Calculated properties

- ZrHf2TiO8 (Pm): PW91 (remark: doubtful: it includes the strain energy of another functional's geometry) ΔE_mix vs. Pm ZrTi3O8 and Pm ZrHf3O8 5.891 meV per atom